DFT results

When the etch step *Hf + *NH2 + HF(g) + H2O(g) → *Hf-F + H2O(g) + NH3(g) (HF turning NH2 into NH3, with H2O as the proton's relay) on aminated monoclinic HfO2(001), with 3.8 bridging NH2 and 3.8 bridging OH per nm² (cell area 1.06 nm²) is calculated with RPBE//r²SCAN+rVV10 (remark: not checked against measurements; the surface is metastable, as it has a lower form), the intrinsic activation energy (relative to the adsorbed reactant) is 0.06 eV, the ETS relative to the separated reactants is -0.16 eV and the transition-state energy relative to the adsorbed products is 1.21 eV. When the reaction Ir(EtCp)(cod)* → Ir(cyclo[C(CHCH3)CHCHCHCH])(cod)* + H* on Ir(111) precovered with 7.4 O per nm² (1.61 nm² cell, cod: 1,5-cyclooctadiene) is calculated with harmonic transition-state theory on r²SCAN+rVV10//rev-vdW-DF2 (remark: the same calculation in rev-vdW-DF2 missed its lab check on clean surfaces' barriers; includes a transfer of charge that depends on the cell, and is probably overstated; may be too fast, as any rise to the separated fragments isn't counted), the base-10 logarithm of the forward reaction rate constant in s⁻¹ at 200 °C is 0.3, the base-10 logarithm of the forward reaction rate constant in s⁻¹ at 300 °C is 2.5 and the base-10 logarithm of the forward reaction rate constant in s⁻¹ at 400 °C is 4.0.